Calculated properties

Task: estimate the r2SCAN+rVV10 result for VSnTeS<sub>2</sub>Se (space group Cm).
Answer: ⟨d<sub>NN</sub>⟩ (V site, 6-fold coordination) 2.551 angstrom